First-principles data

[DFT (r2SCAN)] Ca2AlRhO5 (space group Cmc21): rate of change of the band gap with pressure = 12.4 meV/GPa, calculated V(dE_g/dV) = -1.37 eV, calculated volume deformation potential of the minimum direct band gap = -1.60 eV, bulk modulus B = 110 GPa